Computed values

| Formula | Symmetry | System | Method | Result |
|---|---|---|---|---|
| Ge1 Pt2 Si1 | Pmma, No. 51 | biaxial ε_∥ = +1%, (001) plane | r2SCAN | longest Ge–neighbour distance in the first coordination sphere 2.613 Å; strain along the (001) plane normal -0.584 % |
| Al3 As5 Ga1 In1 | R3m, No. 160 | biaxial ε_∥ = -0.75%, (0001) plane | PBE | calculated band gap 0.36 eV |
| Ag1 I3 Rb2 | P-3m1, No. 164 | - | MACE-MPA-0 (machine-learned potential) | elastic stiffness coefficient c11 13.02 GPa; elastic stiffness coefficient c12 21.18 GPa; elastic stiffness coefficient c13 12.58 GPa; elastic stiffness coefficient c33 26.93 GPa; elastic stiffness coefficient c44 7.00 GPa |
| Ag2 Au1 Sn1 | P3m1, No. 156 | biaxial ε_∥ = +1.5%, (0001) plane | PBEsol | unit cell dimension a 3.075 Å; length of lattice vector c 9.295 Å; crystallographic density D_x 11.60 g/cm3; average nearest-neighbor distance ⟨d_NN⟩ 2.867 Å; minimum first-shell coordination distance d_min of Ag 2.825 Å; strain along the (0001) plane normal -1.845 % |